Computed values

Compound; Space group; Method; Remark; Volumetric mass density [g/cm3]; lab value
NiGeF4; Pmn21; r²SCAN+U; -; 3.78; -
CaPt5P2; Immm; r²SCAN; -; 13.5; -
PtC4N2H16Cl6; Immm; r²SCAN+rVV10; -; 2.17; -
Ba3Sr3Ge4; Amm2; r²SCAN; -; 4.61; -
Pb2ZrTiO6; Pm; r²SCAN; -; 7.85; -
AuBS2; C2/c; r²SCAN+rVV10; -; 5.45; -
Ti2IrZn; Cmcm; r²SCAN; -; 9.82; -
C12H9N2O5PV; P21/m; r²SCAN+rVV10; -; 1.94; -
Pd3CrO6; Cmmm; r²SCAN; -; 7.04; -
Sr2GaAl7; P-4m2; r²SCAN; -; 3.26; -
CdSe; P42/mnm; r²SCAN+rVV10; -; 5.33; CdSe (P63mc): density 5.66 g/cm³
ScRuPdSn; F-43m; r²SCAN; elastically unstable; 9.18; -
SrSn2O3; Pcca; r²SCAN+rVV10; elastically unstable; 4.60; -
BaWO4; Cmcm; r²SCAN; -; 7.53; BaWO4 (tetragonal, I41/a): density 6.4 g/cm³
La2Pd4SnP3; P-4m2; r²SCAN; -; 7.95; -
InGeTe3; P21/m; r²SCAN+rVV10; elastically unstable; 6.13; -
Co2Sn3; R-3c; r²SCAN; elastically unstable; 8.12; -
La3Hf2O4N3; Imm2; r²SCAN; -; 8.04; -
YbHgPb; P63/mmc; r²SCAN; -; 12; -
Mo3Mn8Ir; P3m1; r²SCAN; -; 9.65; -
BaSr4Ti5O15; P4/mmm; r²SCAN; -; 5.31; Ba0.2Sr0.8TiO3 (alloy, cubic perovskite, Pm-3m): density 5.317 g/cm³ (ceramic, X-ray (theoretical) density from measured unit cell volume, X-ray diffraction)
CaO; Pm-3m; r²SCAN; elastically unstable; 3.81; CaO (Fm-3m): density 3.25 g/cm³ (298 K)
Ca3Mn2O8; R-3m; r²SCAN+U; -; 3.69; -
Sr2AuGaN; P21/m; r²SCAN; -; 6.42; -
Ba2Ag3GaGe4; P-4m2; r²SCAN; -; 6.93; -
WPd4Cu; Pmmm; r²SCAN; -; 12.9; -
Sr2MgPt4In3; P-4m2; r²SCAN; -; 9.52; -
Sr6MgMo3O14; P1; r²SCAN+U; -; 5.44; -
InBF4; Pmn21; r²SCAN; -; 3.30; -
VRuRhGa; F-43m; r²SCAN; -; 10; -
BaWS4; I41/a; r²SCAN+rVV10; -; 4.42; -
Mg5PtZn4; P4/mmm; r²SCAN; -; 5.67; -